When an aluminum–iron defect pair (Al_Ga–Fe_Ga) in monoclinic gallium(III) oxide (charge 0, spin 5/2, on the Ga site with 6 O at a mean 2.00 Å and the Ga site with 6 O at a mean 2.00 Å, about C1 symmetry, nucleus: O with 3 Ga at 1.86 to 2.08 Å and 1 Fe at 2.05 Å, 2.05 Å from the atom with the most spin) is calculated with DD-PBE0 on HSE06 geometries, the ¹⁷O isotropic hyperfine coupling constant is -9.98 MHz, the ¹⁷O dipolar hyperfine coupling T (A∥ = a_iso + 2T) is -2.88 MHz, the e²qQ/h for ¹⁷O is -2.69 MHz and the spin density integrated over the atom's Voronoi cell is 0.086 electrons.

We ran HISS on an O vacancy near the interface of Hf0.5Zr0.5O2/SiO2 on Si(001) (0.2 Å into the Si from interface 4, the lower (001) face of Si against SiO2, at a site bonded to 2 Si) (remark: one site in one model; one charge is only metastable; the same calculation in HSE06 missed its lab check) and found that its (0/-1) charge transition level above the Si VBM is 2.96 eV, its (0/-2) charge transition level above the Si VBM is 2.32 eV and its (-1/-2) charge transition level above the Si VBM is 1.68 eV.

When Se-site-doped 2H-WSe₂ (P63/mmc) with an atomic ratio Te/(Se + Te) of 2.08% (6.7×10²⁰ cm⁻³) (bulk layered crystal, periodic array of neutral dopants, at the undoped r2SCAN+rVV10 lattice, no spin-orbit coupling) is calculated with HSE06 on r2SCAN+rVV10 geometries (remark: not checked against measurements), the free-carrier-to-dopant ratio n_free/N_dop (carriers in host bands) is 0.00, the theoretical host Eg without dopants is 1.497 eV and the theoretical Eg between filled and empty bands (doped supercell, sampled k-points) is 1.472 eV.

We ran r2SCAN meta-GGA on MoP (space group P-6m2) (WC-type structure, in shear on (0001) along [2-1-10], other stresses relaxed) and found that its elastic strain energy per atom at a shear strain of 21% is 294.2 meV per atom.

We ran r2SCAN meta-GGA on a rhenium-for-hafnium substitution in hafnium orthosilicate (space group I4₁/amd) and found that its Bader charge of the Re atom in charge state +3 is 3.10 e, its Bader charge of the Re atom in charge state +2 is 2.91 e, its Bader charge of the Re atom in charge state +1 is 2.68 e, its Bader charge of the Re atom in charge state 0 is 2.37 e, its Bader charge of the Re atom in charge state -1 is 1.97 e and its Bader charge of the Re atom in charge state -2 is 1.29 e.

When an ordered monolayer of the alcohol C4H10O (R-OH → RO* + ½ H2, R = butyl) on bare (111)-oriented nickel surface (4.81 molecules per nm², 1 per cell) is calculated with BEEF-vdW on rev-vdW-DF2 geometries (remark: not checked against measurements; uncertain by about 0.2 μB), the m_spin(coated FM slab) − m_spin(uncoated FM slab) is 0.1 μB per molecule.

When an individual Pd atom on the (100) surface of Au is calculated with r2SCAN+rVV10, the place-exchange energy with a surface atom is -0.276 eV.

When an H atom (neighbours Zn at 1.64 Å (which has 3 O), Zn at 1.75 Å (3 O); nearest O at 2.58 and 2.74 Å) at interstitial H (charge -1; as H on metal; nearest metals Zn at 1.6 Å, Zn at 1.8 Å, Zn at 2.9 Å, In at 2.9 Å and In at 3.1 Å) in a-InZnO (In:Zn = 2:1) is calculated with r2SCAN meta-GGA (remark: such values missed their lab check, which had only other elements; a learned potential made the glass; usually not the lowest form at this charge), the ²H quadrupole coupling constant C_Q is 0.065 MHz and the electric-field-gradient (EFG) asymmetry η is 0.27.

When the recoil ejection of SiF from the surface of (2×1)-reconstructed silicon (100) surface with one fluorine atom bonded to each dimer atom (kick 50° from the outward normal at a random open azimuth to the group SiF as a whole, which has 3 Si-Si bonds to the surface and whose Si lies 1.51 Å below the highest atom, 1.18 nm² cell at 0 K, one trajectory after a recoil of 7.925 eV) is calculated with r2SCAN molecular dynamics (remark: may be off, as the trajectory didn't conserve energy well), the ΔE_pot at 226.94 fs is 6.12 eV and the ΔE_pot at 282.51 fs is 6.13 eV.

We ran PBE0-D3(BJ)//ωB97X-D3(BJ) on the reactant complex of the gas-phase protolysis Hf(CH3O)4 + CH3CH2OH → Hf(CH3CH2O)(CH3O)3 + CH3OH (singlet) (remark: not checked against measurements) and found that its enthalpy change from the free reactants at 298 K is -50.0 kJ mol⁻¹.

We ran HSE06 on r2SCAN geometries on a Zn atom (bonded to 4 O; 2.51 Å from the defect) at interstitial H (charge +1; as a hydroxyl; nearest metals Zn at 2.3 Å, Zn at 2.5 Å, Zn at 2.5 Å, Zn at 2.6 Å and Zn at 2.7 Å) in a-GaZnO (Ga:Zn = 1:5) (remark: such values missed their lab check; a learned potential made the glass) and found that its nuclear quadrupole coupling constant C_Q of ⁶⁷Zn is 11.7 MHz.

When the association complex formed by BHCl₂ and AlH₃ in the gas phase before they exchange ligands to yield BH₂Cl and AlH₂Cl (singlet) is calculated with ωB97X-D3(BJ), the length of the B–Cl bond that is cleaved in the reaction is 1.79 Å, the B–Cl Mayer BO (bond cleaved in the reaction) is 1.24, the length of the Al–H bond that is cleaved in the reaction is 1.75 Å, the Al–H Mayer BO (bond cleaved in the reaction) is 0.42, the separation of the boron and hydrogen atoms between which the reaction forms a bond is 1.30 Å and the MBO of the B–H bond that forms in the reaction is 0.52.

When the reaction Ge-Se + NH3 → Ge-NH2 + H-Se of one molecule with one Ge-Se bond in amorphous GeSe (at one 2.5 Å bond picked for a low transition state, with the attacked Ge bonded to 2 Se, and the leaving Se to 2 Ge at an angle of 93° to the bond) is calculated with rev-vdW-DF2 on r2SCAN+rVV10 geometries (remark: the same calculation in r2SCAN+rVV10 missed its lab check on reaction energies; a learned potential made the glass; the attacked bond doesn't fully break), the overall reaction energy from the free gas molecule and guest-free glass to the product (negative if downhill) is 1.27 eV.

When an O atom (neighbours Ga at 1.86 Å (which has 4 O), Zn at 1.91 Å (4 O), In at 2.10 Å (5 O)) in reduced-density amorphous InGaZnO₄ (ρ = 5.53 g cm⁻³) (defect-free, quenched sample 8, 1 eV broadening, energy scale calibrated to ZnO's measured peak) is calculated with LAK with a full core hole on r2SCAN geometries (remark: such values missed their lab check; a learned potential made the glass), the rising-edge energy at 0.25 Mb in the O K-edge absorption spectrum is 532.10 eV, the E_centroid (O K-edge XAS, 528–548 eV) is 538.48 eV, the X-ray absorption peak energy Ep (O K edge, 1st of 2 peaks) is 534.3 eV and the energy of the 2nd of 2 peaks in the O K-edge XANES is 536.9 eV.

When the ligand transfer F* + HI → I* + HF, which hands I to a top Ga atom (originally bonded to 5 F) on GaF3(01-12) at its fivefold site (2.01 nm² cell) is calculated with HSE06-D3(BJ)//r2SCAN+rVV10 (remark: not checked against measurements), the reactant adsorption energy before reaction (negative means binding) is -0.90 eV, the final-state energy before desorption, relative to the separated reactants is -0.16 eV and the energy of reaction from isolated reactants to desorbed products, with the surface in its most stable structure found is -0.49 eV.

We ran r2SCAN meta-GGA on Ni-for-W substitution at the (112)[11̄0] symmetric tilt grain boundary in WSi₂ with the C11b structure (one solute atom per 0.82 nm²) (remark: not checked against measurements) and found that its solute-induced change in the work of separation per solute atom in the Rice-Wang model, lowest-energy site on either fracture surface (negative = embrittling) is -1.64 eV, its areal change in separation energy caused by the solute, for the most favorable site on either fracture surface is -0.32 J m-2 and its solute segregation energy to the free surface of WSi₂, substitutional bulk reference, most favourable site on either fracture surface (negative favours segregation) is -2.27 eV.